{"formula": "famatinite-type Cu3AsSe4", "case": "substitutional Sb impurity at the Cu site (site 2 of 2), sublattice concentration 1/12", "xc": "PET-OMAD-S (machine-learned potential)", "substitution energy [eV]": 0.92}
{"formula": "Nb2Te", "sg": "P4/nmm", "case": "substitutional I impurity at the Te site, sublattice concentration 1/8", "xc": "r²SCAN+D3(BJ)", "substitution energy [eV]": 0.72}
{"formula": "TaNi", "sg": "P4/nmm", "case": "V substituting for Ta, 1 in 16", "xc": "DFT (PBEsol)", "substitution energy [eV]": 0.35}
{"formula": "rock-salt CrN", "sg": "Fm-3m", "case": "Ir substituting for Cr, 1 in 16", "xc": "DFT (PBEsol)", "remark": "not the ground state", "substitution energy [eV]": 3.78}
{"formula": "wurtzite ZnO", "sg": "P63mc", "case": "Se substituting for O, 1 in 24", "xc": "HSE06 hybrid DFT", "substitution energy [eV]": 2.66}
{"formula": "Ti3TaC2", "sg": "P63/mmc", "case": "F substituting for C, 1 in 16", "xc": "r²SCAN+SOC", "remark": "doubtful: it includes the strain energy of another functional's geometry", "substitution energy [eV]": -2.30}
{"formula": "Ta2Si", "sg": "I4/mcm", "case": "substitutional Sn impurity at the Si site, sublattice concentration 1/8", "xc": "HSE06 hybrid DFT", "substitution energy [eV]": 3.14}
{"formula": "SnSi5C6", "sg": "Pmm2", "case": "substitutional Bi impurity at the Sn site, sublattice concentration 1/6", "xc": "DFT (PBEsol)", "remark": "doubtful", "substitution energy [eV]": 2.57}
{"formula": "W3VS6Se2", "sg": "Imm2", "case": "substitutional P impurity at the S site (next to 3 W), sublattice concentration 1/12", "xc": "HSE06+D3(BJ)", "remark": "doubtful: it includes the strain energy of another functional's geometry", "substitution energy [eV]": 2.27}
{"formula": "ZrNb2VN4", "sg": "Pmm2", "case": "substitutional Ti impurity at the Nb site (site 1 of 2), sublattice concentration 1/8", "xc": "SevenNet-l3i5 (machine-learned potential)", "substitution energy [eV]": -1.25}
{"formula": "double perovskite MgLa2GeO6", "case": "substitutional K impurity at the La site, sublattice concentration 1/6", "xc": "r2SCAN meta-GGA", "substitution energy [eV]": 8.89}
{"formula": "In2GaAl3As6", "sg": "P1", "case": "Ge substituting for Ga, 1 in 4", "xc": "PET-MAD-S 1.6 (machine-learned potential)", "substitution energy [eV]": 0.92}
{"formula": "antiperovskite Y3AlC", "case": "substitutional B impurity at the C site, sublattice concentration 1/8", "xc": "r2SCAN meta-GGA", "substitution energy [eV]": 1.88}
{"formula": "CdAs2", "sg": "I4122", "case": "substitutional Cu impurity at the As site, sublattice concentration 1/16", "xc": "AM05", "remark": "doubtful: it includes the strain energy of another functional's geometry", "substitution energy [eV]": 1.61}
{"formula": "kesterite Cu2ZnSnS4", "case": "substitutional Ag impurity at the Zn site, sublattice concentration 1/4", "xc": "DFT (PBEsol)", "substitution energy [eV]": 1.45}
{"formula": "In2Ga3As3Sb2", "sg": "Cm", "case": "substitutional Ge impurity at the As site (site 1 of 3), sublattice concentration 1/9", "xc": "r²SCAN+D3(BJ)", "remark": "doubtful", "substitution energy [eV]": 0.93}